{"compound": "TiTaMo4", "space_group": "F-43m", "method": "DFT (PBEsol)", "mean atomic volume [Å³ per atom]": 16.6}
{"compound": "ordered Pd2Te0.5S0.5", "space_group": "P-6m2", "system": "1 + 1 superlattice", "method": "DFT (PBEsol)", "mean atomic volume [Å³ per atom]": 17.3}